Calculated properties

Compound; Space group; System; Functional; Remark; Result
CH2CCH adsorbed on the Al/Ir-terminated IrAl(110) surface; -; -; rev-vdW-DF2; -; "net Bader charge on the adsorbate -0.93 e; work function change on adsorption (one adsorbate per 1.02 nm²) -0.57 eV; highest harmonic wavenumber of the adsorbate 3094 cm-1"
copper dialuminide; I4/mcm; randomly located copper vacancy defects (V_Cu), concentration 36% on the copper sublattice, 11.9 per 100 sites overall; r²SCAN on PBEsol geometries; a cell changed shape, which a film might not allow; density of states at the Fermi level 0.38 states/(eV atom)
amorphous SiO2 with 4.1 OH per 100 Å² of surface; -; "reaction [C4H10O3P]* + Ru(PhEt)(Et-chd) → [C4H10O3P]Ru(PhEt)* + Et-chd (Ru(PhEt)(Et-chd) = (1-ethyl-1,4-cyclohexadiene)(ethylbenzene)ruthenium) at a full inhibitor layer of butylphosphonic acid (bound by BuPO3H2 + OH* → PC4H10O3* + H2O; 3.4 per nm²), less one molecule per cell,, 1.45 nm² periodic slab model"; r²SCAN+rVV10; "not checked against measurements; a spectator ligand has slipped on or left its metal; one patch of a glass that a learned potential made; the separated products may be too high; the slab has a lower form"; reaction energy (from the separated reactants to the separated products) 2.41 eV
CH3CHC(O)CHCHCHC(a) → CH2CHC(O)CHCHCHC(a) + H(a) on the Rh(111) facet; -; -; r²SCAN+rVV10//rev-vdW-DF2; "not checked against measurements; the slab's lower magnetic state isn't used"; reaction energy (each species adsorbed separately) -0.24 eV
gaseous MoBr5; -; name: molybdenum pentabromide; ωB97M-V//ωB97X-D3(BJ); a ground state's spin is unsure; change in the cation's energy on relaxing from the neutral's geometry -0.05 eV
TiN; Fm-3m; S trapped at a vacancy of Ti, S next to 2 N, including the vacancy's formation, S taken from H2S with release of H2, removed Ti referred to the pure element; PBEsol on rescaled r²SCAN geometries; not checked against measurements; "solution energy (without zero-point energy) 8.51 eV; solution energy (with zero-point energy from r2SCAN) 8.44 eV"
[SnF3(OH)3]²⁻ dissolved in water; -; octahedral, S = 0; B3LYP-D4/C-PCM with no outer waters; -; highest harmonic wavenumber 3803 cm-1
O vacancy near the SiO2/Si0.75Ge0.25(001) interface, Si0.75Ge0.25 coherently strained to Si; -; 0.1 Å into the amorphous SiO2 from interface 1, total charge 0, reaction: Si-Si + H2 → Si-H + H-Si; RPBE; "one path at one site in one model; not checked against measurements"; "energy of the initial state relative to the neutral site alone and H2 in the gas 0.62 eV; energy of the transition state relative to the neutral site alone and H2 in the gas 2.79 eV; energy of the final state relative to the neutral site alone and H2 in the gas 0.36 eV"
CH3C(a) → CH2C(a) + H(a) on the Ir(211) facet; -; -; rev-vdW-DF2; not checked against measurements; reaction energy (each species adsorbed separately) -0.16 eV
gas-phase reaction TiCp2Me2 + H2O → TiCp2Me(OH) + CH4; -; -; r²SCAN-D4//PBE0-D3(BJ); "not checked against measurements; the barrier from the reactants' complex may be much higher"; activation enthalpy at 298 K (one step, from separated reactants) 63.5 kJ/mol
[Co(C2H3O2)2(H2O)4] in water; -; "octahedral, quartet, ligand bound by 2 carboxyl O; ligand, in any protonation state: acetate"; ωB97M-V/SMD//B3LYP-D4 with no outer waters; -; "HOMO energy -9.602 eV; LUMO energy (may be a diffuse state) 0.659 eV; continuum solvation energy -111.7 kJ/mol; dipole moment 4.06 D"
isolated neutral Br–Ag diatomic system; -; CM-frame energies, classical scattering off the repulsive wall of the lowest electronic state found; scalar-relativistic Hartree-Fock; not checked against measurements; "momentum-transfer cross section (at 100 eV) 4.64 Å²; momentum-transfer cross section (at 300 eV) 3.00 Å²; momentum-transfer cross section (at 1000 eV) 1.69 Å²; momentum-transfer cross section (at 3000 eV) 0.876 Å²"
reaction [Ag(C2H3N3)(H2O)2]⁺ ⇌ [Ag(C2H2N3)(H2O)] + H2O + H⁺ in aqueous solution; -; ligand, in any protonation state: 1,2,4-triazole; PBE0-D3(BJ)/SMD//B3LYP-D4 with 12 explicit outer waters; "the same calculation in ωB97M-V/SMD missed its lab check; the method's mean absolute error on like measurements is 2.2 log units"; pKa at 25 °C 1.8
Cu2O(100) with 5.6 bridging OH/nm² (model of native copper oxide); -; bis(dimethylamino)dimethylsilane adsorbed, surface cell area 1.43 nm², p = 10 Pa; transition-state theory on HSE06-D3(BJ)//r²SCAN+rVV10; not checked against measurements; log10 of the equilibrium fractional coverage by the intact molecule, ignoring reactions (250 °C) -5.4
reduced-density amorphous InGaZnO4 (ρ = 5.53 g cm⁻³); -; In atom (bonded to 5 O at 2.05 to 2.59 Å), defect-free, melt-quenched sample 7; r²SCAN with semicore states; "such values missed their lab check, which had only other elements; a learned potential made the glass"; quadrupole coupling C_Q of ¹¹⁵In -241 MHz
aqueous [Ca(H2O)9]²⁺; -; tricapped trigonal prismatic, singlet; ωB97M-V/SMD//B3LYP-D4 with no outer waters; -; "HOMO energy -11.918 eV; LUMO energy (may be a diffuse state) 0.294 eV; continuum solvation energy -825.2 kJ/mol; dipole moment (about the center of mass) 3.21 D"